Calculated properties

## monoclinic PtLaGe$_{3}$ [#10], (100) surface, 8.5 Å thick
PBEsol results
work function: 4.14 eV